Calculated properties

PbZnNCl (P3m1)
functional: rev-vdW-DF2
average volume per atom: 23 A^3/atom

Zn3S2Se (P3m1), +2.4% biaxial strain in the (0001) plane
functional: DFT (PBEsol)
remark: without LO-TO splitting
maximum zone-center phonon frequency (no LO-TO splitting): 326 cm^-1